Task: estimate the MACE-MPA-0 (machine-learned potential) result for ordered LaGa0.5Al0.5O3 (P4/mmm).
Answer: lowest zone-center optical phonon frequency (negative if imaginary) 62.38 cm^-1

Q: What does DFT (PBE) give for cubic CsO4Cl (biaxially strained by +3.6% in the (111) plane, cell otherwise fixed)?
A: The lowest zone-center optical phonon frequency (negative if imaginary) is -40.87 cm^-1.

Q: What does vdW-DF2 give for Mg2Si (Fm-3m)?
A: The lowest zone-center optical phonon frequency (negative if imaginary) is 258.9 cm^-1.

Task: estimate the rVV10 result for PtZrS4 (C2/m).
Answer: lowest zone-center optical phonon frequency (negative if imaginary) -110.4 cm^-1

Task: estimate the DFT (r2SCAN) result for NiNa2O2 (Immm).
Answer: lowest zone-center optical phonon frequency (negative if imaginary) 146.7 cm^-1

Q: What does DFT (PBEsol) give for bismuth antimonate (Cmmm) ((001)-plane biaxial strain: -1.6%)?
A: The lowest zone-center optical phonon frequency (negative if imaginary) is 18.39 cm^-1, the relative permittivity ε_r (electronic contribution, averaged over directions) is 6.424 and the directionally averaged long-wavelength refractive index is 2.534.

Q: What does PET-MAD-S 1.6 (machine-learned potential) give for AlIn2PAs2 (Imm2)?
A: The lowest zone-center optical phonon frequency (negative if imaginary) is 55.85 cm^-1.

Task: estimate the PET-OMat-S (machine-learned potential) result for HfCoSi (F-43m).
Answer: lowest zone-center optical phonon frequency (negative if imaginary) 199.9 cm^-1

Task: estimate the DFT (r2SCAN) result for ordered Ta0.5Nb0.5P (Imm2).
Answer: lowest zone-center optical phonon frequency (negative if imaginary) 161.0 cm^-1

Q: What does DFT (PBE) give for La2YScO6 (Pm)?
A: The lowest zone-center optical phonon frequency (negative if imaginary) is 82.74 cm^-1.

Task: estimate the MACE-MPA-0 (machine-learned potential) result for a two-dimensional structure of gallium selenide (strained +2% along both in-plane axes).
Answer: lowest zone-center optical phonon frequency (negative if imaginary) 54.20 cm^-1

Task: estimate the DFT (r2SCAN) result for half-Heusler YPdBi (F-43m).
Answer: lowest zone-center optical phonon frequency (negative if imaginary) 128.4 cm^-1